Simulation summary

At the HSE06-D3(BJ)//r2SCAN+rVV10 level, the etch reaction HfO2(s) + 4 CH3OH(g) → Hf(OCH3)4(g) + 2 H2O(g) of periodic bulk crystal of HfO2 (space group P21/c) (remark: only r2SCAN+rVV10 has a lab check's verdict) shows an overall energy of reaction per atom etched of 1.96 eV.
At the HSE06 + one-dimensional multiphonon theory level, the Si self-interstitial in beta-trisilicon tetranitride (net spin 1 μB at charge -1 and 0 μB at charge -2) (remark: other routes probably dominate; depends on where the coupling is taken; such values missed their lab check badly, and real capture can be far faster) shows an electron capture cross section by direct multiphonon emission at 300 K for the defect in charge state -1 of 2.4e-20 cm², an electron capture cross section by direct multiphonon emission at 150 K for the defect in charge state -1 of 3.4e-21 cm², an electron capture cross section by direct multiphonon emission at 450 K for the defect in charge state -1 of 5.8e-20 cm², a C_n (300 K, direct multiphonon capture, defect charge q = -1 before capture) of 3.3e-13 cm³/s and a thermal activation energy of σ_n near 300 K, electron capture at q = -1 of 0.06 eV.
According to DD-r2SCAN, Si on Ga's site next to a vacancy of N in wurtzite GaN (space group P63mc) (net spin 1 μB at charge +1 and 0 μB at charge 0) (remark: the pair isn't bound at some charges; such values missed their lab check) has a Franck–Condon relaxation energy in charge state +1 after a vertical transition from charge state 0 of 1.01 eV, a S_HR in charge state +1, from the geometry of charge state 0 of 45, an effective phonon energy at charge +1, +1/0 configuration coordinate of 20 meV, a Franck–Condon relaxation energy in charge state 0 after a vertical transition from charge state +1 of 0.82 eV, a S_HR in charge state 0, from the geometry of charge state +1 of 31 and an effective phonon energy at charge 0, +1/0 configuration coordinate of 23 meV.
At the ωB97M-V/SMD//B3LYP-D4 level, the aqueous cleavage of the Si-O bond of Si(OH)2F-OSiH3 (a cluster model of SiO2) by water (3 further explicit waters, in pure water, an alternative to the lowest path found, associative path) (remark: this method missed its lab check) shows a maximum Gibbs energy rise from the reactants or any minimum to a later transition state at 25 °C of 65.4 kJ mol⁻¹.
According to optB88-vdW//rev-vdW-DF2, the surface reaction SiH2OC(CH3)(CHC(CH3)(O))_ads → acac_ads + SiH2_ads on Ir(211) (acac: acetylacetonate) (remark: not checked against measurements; a pose with a barely broken bond is lower) has a reaction energy for separately adsorbed reactants and products of -0.05 eV.
According to r2SCAN-D4//ωB97X-D3(BJ), the electron-attachment-induced fragmentation of vapor-phase GeHCl into GeH⁻ and neutral Cl (remark: not checked against measurements) has a thermochemical onset at 0 K of 2.72 eV.
According to RPBE + Boltzmann transport, Ca2GePd3 (space group R-3m) (remark: the same calculation in r2SCAN missed its lab check) has a ρ_ph along the a axis at 295 K of 19.6 μΩ-cm, a ρ_c(295 K), phonon-limited of 9.54 μΩ-cm and a ρ_ph,avg at 295 K (average over directions) of 14.5 μΩ-cm.
At the LC-ωPBE-D3(BJ)/SMD//B3LYP-D4 with no outer waters level, the aqueous equilibrium [Ni(H2O)6]²⁺ + C2H3N ⇌ [Ni(C2H3N)(H2O)5]²⁺ + H2O (ligand, in any protonation state: acetonitrile) (remark: the same calculation in ωB97M-V/SMD missed its lab check; the method's mean absolute error on like measurements is 8.8 log units) shows a common logarithm of the equilibrium binding constant at 25 °C of 1.1.